DFT results

- amorphous In-Ga-Zn oxide (In:Ga:Zn = 4:2:3), In atom (bonded to 6 O; 3.83 Å from the defect) at an O vacancy with one H 2.8 Å away (charge -1; as H on metal; the missing O was bonded to 3 In; the metals nearest to the vacant site are In at 1.9 Å, In at 2.0 Å, In at 2.5 Å, In at 3.1 Å and In at 3.2 Å): LAK on r²SCAN geometries (remark: such values missed their lab check, which had only other elements; a learned potential made the glass; metals trap two of the electrons, and in HSE06 such forms are almost never as stable as charge +1) indium-115 quadrupolar coupling C_Q -283 MHz
- amorphous In-Ga oxide (In:Ga = 1:5), In atom (bonded to 5 O; to 6 O without the defect; 3.52 Å from the defect) at an O vacancy holding one H (charge -1; as H on metal; the missing O was bonded to 3 Ga; nearest metals Ga at 2.0 Å, Ga at 2.2 Å, Ga at 2.2 Å, Ga at 3.4 Å and In at 3.5 Å): HSE06 on r²SCAN geometries (remark: such values missed their lab check, which had only other elements; a learned potential made the glass; it may ionize in a larger cell; metals trap two of the electrons, and in HSE06 such forms are almost never as stable as charge +1) indium-115 quadrupolar coupling C_Q 189 MHz
- amorphous InZnO_x (In/Zn = 1/5), In atom (bonded to 6 O; 3.59 Å from the defect) at an O vacancy holding two H (charge +2; as one H on metal and a hydroxyl; the missing O was bonded to 4 Zn; nearest metals Zn at 1.7 Å, Zn at 2.0 Å, Zn at 2.2 Å, Zn at 2.6 Å and In at 3.1 Å): HSE06 on r²SCAN geometries (remark: such values missed their lab check, which had only other elements; a learned potential made the glass; includes a lasting rearrangement of the glass; the sign means little, as η is near 1) indium-115 quadrupolar coupling C_Q 92 MHz
- amorphous In-Ga oxide (In:Ga = 2:1), In atom (bonded to 6 O; 2.17 Å from the defect) at an O vacancy (charge +2; the missing O was bonded to 2 In and 2 Ga; nearest metals In at 1.8 Å, Ga at 2.1 Å, In at 2.2 Å, Ga at 2.6 Å and Ga at 3.4 Å): LAK on r²SCAN geometries (remark: such values missed their lab check, which had only other elements; a learned potential made the glass; includes a lasting rearrangement of the glass) indium-115 quadrupolar coupling C_Q 280 MHz
- non-crystalline In–Ga–Zn oxide with [In]:[Ga]:[Zn] = 10:1:1, In atom (bonded to 6 O at 2.09 to 2.49 Å), undefected host, quenched structure no. 6: LAK on r²SCAN geometries (remark: such values missed their lab check, which had only other elements; a learned potential made the glass) indium-115 quadrupolar coupling C_Q 253 MHz
- non-crystalline In–Ga–Zn oxide with [In]:[Ga]:[Zn] = 2:1:2, In atom (bonded to 5 O; 2.85 Å from the defect) at interstitial H (charge -1; as a hydroxyl; nearest metals Zn at 2.5 Å, In at 2.8 Å, In at 3.0 Å, In at 3.1 Å and Zn at 3.2 Å): DFT-r2SCAN (remark: such values missed their lab check, which had only other elements; a learned potential made the glass; metals trap two of the electrons, and in HSE06 such forms are almost never as stable as charge +1) indium-115 quadrupolar coupling C_Q -257 MHz, quadrupolar asymmetry parameter η_Q 0.63
- amorphous InZnO_x (In/Zn = 1/1), In atom (bonded to 6 O at 2.10 to 2.32 Å), undefected host, quenched structure no. 7: r²SCAN with semicore states (remark: such values missed their lab check, which had only other elements; a learned potential made the glass) indium-115 quadrupolar coupling C_Q -179 MHz
- amorphous InGaO_x (In/Ga = 1/1), In atom (bonded to 5 O; to 6 O without the defect; 2.59 Å from the defect) at an O vacancy (charge 0; the missing O was bonded to 3 In and 1 Ga; nearest metals Ga at 1.6 Å, In at 2.1 Å, In at 2.6 Å, In at 2.6 Å and Ga at 3.6 Å): DFT-r2SCAN (remark: such values missed their lab check, which had only other elements; a learned potential made the glass) indium-115 quadrupolar coupling C_Q 200 MHz, quadrupolar asymmetry parameter η_Q 0.85